| compound | case | theory | remark | intrinsic coercive field from the path's steepest slope (forward) [MV/cm] | intrinsic coercive field from the path's steepest slope (backward) [MV/cm] |
|---|---|---|---|---|---|
| wurtzite AlN with B on 8.33% of the cation sites | (0001) film at -1% biaxial strain, one quasi-random Al44B4N48 cell, uniform polarization reversal through the layered hexagonal structure | r2SCAN | the same calculation in r2SCAN+rVV10 missed its lab check; real films switch at far lower fields | 40.9 | 41.1 |
| polar orthorhombic (Pca21) HfO2 | (001) film at -2% biaxial strain, uniform polarization reversal through the tetragonal structure | LDA | the same calculation in r2SCAN+rVV10 missed its lab check; real films switch at far lower fields | 20.1 | 20.0 |
| La–Al co-doped polar o-phase ZrO2 (Pca2_1) with La on 3.12% and Al on 3.12% of cation sites, compensated by vacancies on 1.56% of O sites | stress-free, one quasi-random Zr30LaAlO63 cell, uniform polarization reversal with oxygen crossing the cation planes, through Pbcm | LDA | the same calculation in r2SCAN+rVV10 missed its lab check; real films switch at far lower fields | 15.7 | 13.3 |
| polar orthorhombic HfO2 (space group 29) with cation-site Al at 6.25% and compensating O vacancies on 1.56% of the O sublattice | (111) film at -1% biaxial strain, one quasi-random Hf30Al2O63 cell, uniform polarization reversal through the tetragonal structure | r2SCAN | the same calculation in r2SCAN+rVV10 missed its lab check; the tetragonal structure is distorted; real films switch at far lower fields | 11.6 | 3.7 |
| polar orthorhombic ZrO2 (space group 29) with cation-site Gd at 6.25% and compensating O vacancies on 1.56% of the O sublattice | (111) film at -1% biaxial strain, one quasi-random Zr30Gd2O63 cell, uniform polarization reversal through the tetragonal structure | r2SCAN | the same calculation in r2SCAN+rVV10 missed its lab check; real films switch at far lower fields | 6.3 | 4.2 |
| Pca2₁ Hf0.5Zr0.5O2 with 6.25% Ce on the cation sites | (111) film at -2% biaxial strain, one quasi-random Hf15Zr15Ce2O64 cell, uniform polarization reversal through the tetragonal structure | r2SCAN | the same calculation in r2SCAN+rVV10 missed its lab check; real films switch at far lower fields | 8.3 | 9.5 |
| wurtzite GaN with Gd on 50% of the cation sites | stress-free, one quasi-random Ga24Gd24N48 cell, uniform polarization reversal through the layered hexagonal structure | r2SCAN | the same calculation in r2SCAN+rVV10 missed its lab check; real films switch at far lower fields | 15.5 | 20.5 |
| polar orthorhombic ZrO2 (space group 29) with cation-site Sb at 12.5% and compensating O vacancies on 3.12% of the O sublattice | stress-free, one quasi-random Zr28Sb4O62 cell, uniform polarization reversal with the polar and spacer layers swapping roles | r2SCAN | the same calculation in r2SCAN+rVV10 missed its lab check; real films switch at far lower fields | 7.7 | 2.4 |
| noncentrosymmetric orthorhombic Pca2₁ polymorph of ZrO2 | (001) film at -1% biaxial strain, uniform polarization reversal with the polar and spacer layers swapping roles | r2SCAN | the same calculation in r2SCAN+rVV10 missed its lab check; real films switch at far lower fields | 10.7 | 10.7 |
| wurtzite GaN with Yb on 33.3% of the cation sites | stress-free, one quasi-random Ga32Yb16N48 cell, uniform polarization reversal through the layered hexagonal structure | r²SCAN+rVV10 | this method missed its lab check; real films switch at far lower fields | 22.0 | 22.1 |
| polar orthorhombic HfO2 (space group 29) with cation-site Co at 6.25% and compensating O vacancies on 3.12% of the O sublattice | stress-free, one quasi-random Hf30Co2O62 cell, uniform polarization reversal through the tetragonal structure | r2SCAN | the same calculation in r2SCAN+rVV10 missed its lab check; real films switch at far lower fields | 13.6 | 8.9 |
| wurtzite Al0.67Sc0.33N with Ga on 16.7% of the cation sites | (0001) film at -1% biaxial strain, one quasi-random Al24Sc16Ga8N48 cell, uniform polarization reversal through the layered hexagonal structure | PBEsol | the same calculation in r2SCAN+rVV10 missed its lab check; real films switch at far lower fields | 24.8 | 24.8 |
| polar orthorhombic HfO2 (space group 29) with cation-site Sr at 3.12% and compensating O vacancies on 1.56% of the O sublattice | (001) film at -1% biaxial strain, one quasi-random Hf31SrO63 cell, uniform polarization reversal with the polar and spacer layers swapping roles | PBEsol | the same calculation in r2SCAN+rVV10 missed its lab check; real films switch at far lower fields | 14.8 | 13.6 |
| polar orthorhombic (Pca21) Hf0.5Zr0.5O2 with Sc on 6.25% of the cation sites and compensating vacancies on 1.56% of the O sites | (001) film at +3% biaxial strain, one quasi-random Hf15Zr15Sc2O63 cell, uniform polarization reversal with the polar and spacer layers swapping roles | LDA | the same calculation in r2SCAN+rVV10 missed its lab check; probably an upper bound; real films switch at far lower fields | 33.2 | 30.1 |
| Pca2₁ HfO2 with 25% Sn on the cation sites | stress-free, one quasi-random Hf24Sn8O64 cell, uniform polarization reversal through the tetragonal structure | r²SCAN+rVV10 | this method missed its lab check; the tetragonal structure is distorted; real films switch at far lower fields | 23.0 | 13.2 |
| Pca2₁ HfO2 with 6.25% Ce on the cation sites | (111) film at +3% biaxial strain, one quasi-random Hf30Ce2O64 cell, uniform polarization reversal through the tetragonal structure | r²SCAN+rVV10 | this method missed its lab check; the tetragonal structure is distorted; real films switch at far lower fields | 7.1 | 23.8 |
| polar orthorhombic (Pca21) ZrO2 with Ta on 12.5% of the cation sites and N on 6.25% of the anion sites | stress-free, one quasi-random Zr28Ta4O60N4 cell, uniform polarization reversal with oxygen crossing the cation planes, through Pbcm | LDA | the same calculation in r2SCAN+rVV10 missed its lab check; real films switch at far lower fields | 15.8 | 15.3 |
| polar orthorhombic (Pca21) ZrO2 with In on 3.12% of the cation sites and Ta on 3.12% of the cation sites | stress-free, one quasi-random Zr30InTaO64 cell, uniform polarization reversal with oxygen crossing the cation planes, through Pbcm | LDA | the same calculation in r2SCAN+rVV10 missed its lab check; real films switch at far lower fields | 14.3 | 14.3 |
| wurtzite GaN with Yb on 25% of the cation sites | stress-free, one quasi-random Ga36Yb12N48 cell, uniform polarization reversal through the layered hexagonal structure | LDA | the same calculation in r2SCAN+rVV10 missed its lab check; real films switch at far lower fields | 26.6 | 25.3 |
| polar orthorhombic HfO2 (space group 29) with cation-site Mg at 3.12% and compensating O vacancies on 1.56% of the O sublattice | (111) film at -1% biaxial strain, one quasi-random Hf31MgO63 cell, uniform polarization reversal through the tetragonal structure | r²SCAN+rVV10 | this method missed its lab check; real films switch at far lower fields | 16.3 | 14.5 |
| polar orthorhombic ZrO2 (space group 29) with cation-site Y at 6.25% and compensating O vacancies on 1.56% of the O sublattice | (111) film at +1% biaxial strain, one quasi-random Zr30Y2O63 cell, uniform polarization reversal with the polar and spacer layers swapping roles | LDA | the same calculation in r2SCAN+rVV10 missed its lab check; real films switch at far lower fields | 6.5 | 5.3 |
| polar orthorhombic (Pca21) Hf0.5Zr0.5O2 | (111) film at +2% biaxial strain, one quasi-random Hf16Zr16O64 cell, uniform polarization reversal with the polar and spacer layers swapping roles | r²SCAN+rVV10 | this method missed its lab check; another path to the same state is lower; real films switch at far lower fields | 14.4 | 14.4 |
| polar orthorhombic (Pca21) HfO2 with Si on 6.25% of the cation sites | (111) film at +1% biaxial strain, one quasi-random Hf30Si2O64 cell, uniform polarization reversal with the polar and spacer layers swapping roles | PBEsol | the same calculation in r2SCAN+rVV10 missed its lab check; real films switch at far lower fields | 7.9 | 8.0 |
| w-ZnO:Mg with Mg at 33.3% of cation sites | (0001) film at -1% biaxial strain, one quasi-random Zn32Mg16O48 cell, uniform polarization reversal through the layered hexagonal structure | r2SCAN | the same calculation in r2SCAN+rVV10 missed its lab check; real films switch at far lower fields | 29.2 | 29.1 |
| Pca2₁ Hf0.5Zr0.5O2 with 6.25% Sn on the cation sites | stress-free, one quasi-random Hf15Zr15Sn2O64 cell, uniform polarization reversal with the polar and spacer layers swapping roles | r²SCAN+rVV10 | this method missed its lab check; another path to the same state is lower; real films switch at far lower fields | 13.5 | 13.8 |
| w-AlN:Y with Y at 16.7% of cation sites | (0001) film at -2% biaxial strain, one quasi-random Al40Y8N48 cell, uniform polarization reversal through the layered hexagonal structure | PBEsol | the same calculation in r2SCAN+rVV10 missed its lab check; real films switch at far lower fields | 39.6 | 38.9 |
| polar orthorhombic (Pca21) Hf0.5Zr0.5O2 with Gd on 6.25% of the cation sites, Sc on 6.25% of the cation sites and compensating vacancies on 3.12% of the O sites | stress-free, one quasi-random Hf14Zr14Gd2Sc2O62 cell, uniform polarization reversal with oxygen crossing the cation planes, through Pbcm | LDA | the same calculation in r2SCAN+rVV10 missed its lab check; the polar phase is strongly distorted; real films switch at far lower fields | 17.3 | 23.1 |
| wurtzite AlN with Zn on 6.25% of the cation sites and W on 2.08% of the cation sites | stress-free, one quasi-random Al44Zn3WN48 cell, uniform polarization reversal through the layered hexagonal structure | r2SCAN | the same calculation in r2SCAN+rVV10 missed its lab check; real films switch at far lower fields | 28.5 | 29.7 |
| polar orthorhombic HfO2 (space group 29) with cation-site Ba at 3.12% and compensating O vacancies on 1.56% of the O sublattice | (001) film at 0% biaxial strain, one quasi-random Hf31BaO63 cell, uniform polarization reversal with the polar and spacer layers swapping roles | r2SCAN | the same calculation in r2SCAN+rVV10 missed its lab check; real films switch at far lower fields | 16.7 | 10.6 |
| orthorhombic Pca2_1 Hf0.5Zr0.5O2:Y (6.25% of cation sites) with compensating vacancies on 1.56% and additional uncompensated vacancies on 1.56% of the O sites | stress-free, one quasi-random Hf15Zr15Y2O62 cell, uniform polarization reversal with oxygen crossing the cation planes, through Pbcm | r²SCAN+rVV10 | this method missed its lab check; real films switch at far lower fields | 15.9 | 15.4 |
| Pca2₁ ZrO2 with 25% Sn on the cation sites | stress-free, one quasi-random Zr24Sn8O64 cell, uniform polarization reversal through the tetragonal structure | r2SCAN | the same calculation in r2SCAN+rVV10 missed its lab check; real films switch at far lower fields | 20.2 | 11.5 |
| wurtzite AlN with B on 16.7% of the cation sites | (0001) film at +1% biaxial strain, one quasi-random Al40B8N48 cell, uniform polarization reversal through the layered hexagonal structure | r2SCAN | the same calculation in r2SCAN+rVV10 missed its lab check; real films switch at far lower fields | 35.3 | 34.6 |